Computed values

α-GaN, (Mn$_{\mathrm{Ga}}$–Al$_{\mathrm{Ga}}$) defect complex, charge 0, spin 2, about Cs symmetry, nucleus: Ga with 4 N at 1.94 to 1.97 Å, 3.15 Å from the atom with the most spin, mean of 2 alike / PBEsol on HSE06 geometries / quadrupole coupling eQVzz/h of ⁶⁹Ga: 5.27 MHz / net spin on the atom (in its Voronoi cell): 0.007 electrons